Computed values

Within HSE06, SnHfCd2O6 in R3, No. 146 is found to have a calculated widest gap near the Fermi level of 3.612 eV and a calculated gap between filled and empty levels of 3.612 eV. The point defect Au_{Zn} (site 1 of 3) in 6H-zinc(II) sulfide (1 in 24) was studied in HSE06 (remark: doubtful: the run may have ended in a false, metastable or unconverged electronic or spin state), where its calculated widest gap near the Fermi level equals 2.617 eV, its calculated gap between filled and empty levels equals 0.000 eV, its net spin moment of the cell equals 0.000 μB and its largest spin moment on one atom equals 0.000 μB. In experiments on undoped ZnS (6H, P63mc), the band gap is 3.84 eV. Within HSE06, the point defect C_{N} (site 4 of 4) in SnMg2SiN4 in P2_1, No. 4 (1 in 16) is found to have a calculated widest gap near the Fermi level of 1.841 eV, a calculated gap between filled and empty levels of 1.841 eV, a net spin moment of the cell of 1 μB and a largest spin moment on one atom of 0.454 μB. The point defect Ti_{Bi} (site 2 of 2) in monoclinic barium bismuth oxide in C2/m, No. 12 (1 in 6) was studied in HSE06, where its calculated widest gap near the Fermi level equals 0.318 eV and its calculated gap between filled and empty levels equals 0.000 eV. lithium hexafluorotitanate (Li2TiF6) in P-31m, No. 162 was studied in WC, where its calculated widest gap near the Fermi level equals 4.601 eV and its calculated gap between filled and empty levels equals 4.601 eV. Within DD-r2SCANH, Mg2RaS3 in Immm, No. 71 is found to have a calculated widest gap near the Fermi level of 3.931 eV and a calculated gap between filled and empty levels of 3.931 eV. Ti3SiO8 in Pm, No. 6 was studied in SCAN0, where its calculated widest gap near the Fermi level equals 5.392 eV and its calculated gap between filled and empty levels equals 5.392 eV. Within mTASK, ordered BaSe0.5Te0.5 in R-3m, No. 166 is found to have a calculated widest gap near the Fermi level of 3.574 eV and a calculated gap between filled and empty levels of 3.574 eV.